{"formula": "trigonal molybdenum tungsten chromium nitride (MoWCrN3)", "sg": "No. 156", "xc": "MACE-MPA-0 (machine-learned potential)", "remark": "without LO-TO splitting", "maximum zone-center phonon frequency (no LO-TO splitting) [cm^-1]": 556}